DFT results

Compound; Case; Theory; Remark; Core-level O 1s binding energy (from the vacuum level of the adsorbate-free surface, calibrated to one measured line) [eV]; Core-level O 1s binding-energy shift (relative to the substrate's own line) [eV]; Initial-state part of the O 1s shift (relative to the substrate's own line) [eV]; Final-state (screening) part of the O 1s shift (relative to the substrate's own line) [eV]
α-cristobalite SiO2(101) with 4.9 single silanols per nm²; "surface O atom (bonded to H and Si, and to W of the adsorbate; donating an H bond to O; 0.2 Å below the adsorbate-free surface's top heavy atom) beside intact adsorbed WO2Cl2, coverage 0.61 per nm²"; r2SCAN ΔSCF on r2SCAN+rVV10 geometries; its lab check passed, but had no case like this; 538.96; 0.99; 0.91; 0.08